Formula & Case & Method & Remark & Smallest bonded Hf–O distance [Å] & max. Hf-O bond distance [Å] & Hafnium–oxygen bond distance to the adsorbate [Å] \\
\hline
hydroxylated monoclinic HfO2(-111), with 2.3 terminal OH and 2.3 bridging OH per nm² & surface Hf atom (bonded to 6 O, and to O of the adsorbate; 1.6 Å below the adsorbate-free surface's top heavy atom) beside intact adsorbed (3-aminopropyl)triethoxysilane, coverage 0.76 per nm² & r²SCAN+rVV10 & partly dissociated, with a bond stretched by over 18%; a bond of the surface opens & 2.07 & 2.22 & 2.07 \\